Calculated properties

monoclinic Ca4Au5Si2 [P2/m]
functional: r²SCAN
shear modulus μ: 21.7 GPa
elastic modulus (E): 58.4 GPa
Poisson's ratio: 0.34
crystallographic density Dx: 8.13 g/cm³
bulk modulus −V(∂P/∂V): 57.2 GPa
elastic anisotropy (universal index): 3.7

monoclinic K3Cm(PO4)2 [P21/m]
functional: r²SCAN
energy above the hull (EAH): 0.0 meV/atom
atomisation energy per atom: 5.33 eV/atom
crystallographic density Dx: 4.61 g/cm³
total magnetization: 0.00 μB per formula unit
ΔEf with SOC: -2.764 eV/atom

orthorhombic Ba2Ni3Ge2 [Pmma]
functional: r²SCAN
formation energy from the elements: -0.38 eV/atom

rhombohedral CrTa3(PO4)6 [R3]
functional: r²SCAN+U
number of electrons in occupied 2p states per O atom: 5.0
O 2p-band center vs. VBM (occupied states): -3.77 eV

triclinic C20H24CdCl2N4O10 [P-1]
functional: r²SCAN+rVV10
average atomic basin volume of nitrogen from Bader analysis: 12.6 Å^3
average atomic basin volume of hydrogen from Bader analysis: 5.8 Å^3
average atomic basin volume of cadmium from Bader analysis: 15.5 Å^3
average atomic basin volume of carbon from Bader analysis: 9.5 Å^3
average atomic basin volume of oxygen from Bader analysis: 16.9 Å^3
average atomic basin volume of chlorine from Bader analysis: 5.4 Å^3

tetragonal Tl2HgSiS4 [I-42m]
functional: r²SCAN+rVV10 shifted to the HSE06 gap
calculated excess of the optical onset over the energy gap: 0.74 eV
direct absorption edge (α = 10 μm⁻¹): 2.62 eV
linear absorption coefficient (direct transitions, 589 nm): 0.049 per μm
ideal solar cell efficiency for a 0.5 μm thick absorber with direct absorption only: 9.9 %

tetragonal Sc2Ni2Ag [P4/mbm]
functional: r²SCAN
volume-normalized absorption cross section of a small nanosphere in water (400–700 nm): 18 μm²/μm³
volume-normalized absorption cross section of a small nanosphere in water (700–1350 nm): 5.4 μm²/μm³

rhombohedral YMgAu4Ga2 [R-3m]
functional: r²SCAN
remark: metallic, and in good metals electrons carry most of the heat
K/μ: 4.03
P-wave velocity VP: 3.33 km/s
transverse speed of sound: 1.44 km/s
average elastic wave velocity vm: 1.63 km/s
θ_Debye: 182 K
κ_min: 0.49 W m-1 K-1

monoclinic V3SBr7 [Cm]
functional: HSE06
largest absolute integrated magnetization in any V atomic sphere: 1.82 Bohr magnetons

monoclinic KNi3(PO4)(P2O7) [P21/c]
functional: HSE06
calculated direct gap Eg^dir: 5.44 eV

monoclinic PdHfTe2 [P21/c]
functional: r²SCAN+rVV10
formation energy from the elements: -0.80 eV/atom

tetragonal EuRh2P2 [I4/mmm]
functional: r²SCAN
smallest phosphorus–phosphorus separation d_min: 2.29 Å
distance between the nearest rhodium and phosphorus atoms: 2.41 Å
distance between the nearest europium and phosphorus atoms: 3.06 Å

tetragonal Ti2Pd2InSb [I-42d]
functional: HSE06
calculated direct gap Eg^dir: 0.73 eV
calculated fundamental gap including spin–orbit effects: 0.71 eV
calculated direct band gap with SOC: 0.71 eV

tetragonal Zr2Co5AlB2 [P4/mbm]
functional: r²SCAN
formation energy from the elements: -0.50 eV/atom

triclinic AgGa(IO3)4 [P-1]
functional: r²SCAN+rVV10
K/μ: 1.80
P-wave velocity VP: 3.72 km/s
transverse speed of sound: 2.10 km/s
average elastic wave velocity vm: 2.33 km/s
θ_Debye: 288 K
κ_min: 0.75 W m-1 K-1

ScI2Cl [C2/m]
functional: r²SCAN+rVV10
distance between the nearest scandium and chlorine atoms: 2.50 Å
distance between the nearest scandium and iodine atoms: 2.87 Å

tetragonal LaFeBN [P4/nmm]
functional: r²SCAN
λ_dip (reflectance): 670 nm
minimum reflectance of the dip: 40 %

triclinic MnH3C7O3 [P-1]
functional: r²SCAN+rVV10
calculated direct gap Eg^dir: 2.72 eV

La4MgIn12 [Im-3m]
functional: r²SCAN
orbital-resolved DOS at EF for La 5d (eV⁻¹ per La atom): 0.87
orbital-resolved DOS at EF for La 4f (eV⁻¹ per La atom): 0.15
orbital-resolved DOS at EF for In 5s (eV⁻¹ per In atom): 0.10
orbital-resolved DOS at EF for In 5p (eV⁻¹ per In atom): 0.41

orthorhombic Pt3Ag7 [Amm2]
functional: r²SCAN
avg. Bader charge (Pt): -0.34 e
avg. Bader charge (Ag): 0.15 e

orthorhombic Rb5GdO4 [Pmmn]
functional: r²SCAN+rVV10
Nv at 300 K: 3.5e+20 cm⁻³
energy separation to the next valence band of the same spin: 0.00 eV
absolute VBM↑–VBM↓ separation: 0.02 eV

LiBa2AlGe2 [Ibam]
functional: r²SCAN
orbital-resolved DOS at EF for Ba 5d (eV⁻¹ per Ba atom): 0.079
orbital-resolved DOS at EF for Al 3p (eV⁻¹ per Al atom): 0.007
orbital-resolved DOS at EF for Ge 4s (eV⁻¹ per Ge atom): 0.001
orbital-resolved DOS at EF for Ge 4p (eV⁻¹ per Ge atom): 0.12

Co3Pt5 [Cmmm]
functional: r²SCAN
cell volume per atom: 14.0 A^3/atom

orthorhombic Ti2Co2In [Immm]
functional: r²SCAN
formation energy from the elements: -0.15 eV/atom

monoclinic CaMoO3 [P21/c]
functional: r²SCAN+U
electric field gradient (EFG) Vzz at calcium nuclei: -1.95 ×10²¹ V/m²
Ca quadrupolar asymmetry parameter ηQ: 0.48
unsigned quadrupole coupling constant (QCC) of Ca: 1.93 MHz
max. NQR freq. (Ca): 0.403 MHz

monoclinic PbPuBr6 [C2/m]
functional: r²SCAN+rVV10
valence band edge splitting ΔEv between spin channels: 0.36 eV
energy separation between the spin-up and spin-down conduction band minima: 1.18 eV

rhombohedral NaGaSn2Br6 [R3]
functional: HSE06
calculated direct gap Eg^dir: 3.07 eV
calculated fundamental gap including spin–orbit effects: 2.81 eV
calculated direct band gap with SOC: 2.83 eV

tetragonal ordered CuIn0.5Ga1.5 [P-4m2]
functional: r²SCAN
unscreened Drude plasma energy: 8.48 eV
minimum Drude plasma frequency over polarization directions: 8.35 eV
ħω of the lowest plasmon: 13.65 eV
−Re(ε)/Im(ε) at a wavelength of 633 nm: 0.15
absorptance averaged over the solar spectrum in the opaque limit: 21 %
T_vis of a 10 nm film: 11 %

orthorhombic Fr3NaBr4 [Cmmm]
functional: r²SCAN+rVV10 shifted to the HSE06 gap
direct absorption edge (α = 1 μm⁻¹): 4.76 eV
calculated excess of the optical onset over the energy gap: 0.14 eV
direct absorption edge (α = 10 μm⁻¹): 5.75 eV
linear absorption coefficient (direct transitions, 589 nm): 0.00 per μm
ideal solar cell efficiency for a 0.5 μm thick absorber with direct absorption only: 0.0 %

cubic ZrFe4Ir [F-43m]
functional: r²SCAN
electric field gradient (EFG) Vzz at zirconium nuclei: 0.00 ×10²¹ V/m²
electric field gradient (EFG) Vzz at iron nuclei: -6.18 ×10²¹ V/m²
Fe quadrupolar asymmetry parameter ηQ: 0.00
electric field gradient (EFG) Vzz at iridium nuclei: 0.00 ×10²¹ V/m²

orthorhombic LaRu2SiC [Cmcm]
functional: r²SCAN
volume-normalized absorption cross section of a small nanosphere in water (400–700 nm): 13 μm²/μm³
volume-normalized absorption cross section of a small nanosphere in water (700–1350 nm): 6.2 μm²/μm³

orthorhombic CaLaSb4 [Cmmm]
functional: r²SCAN+rVV10
bulk modulus B: 52 GPa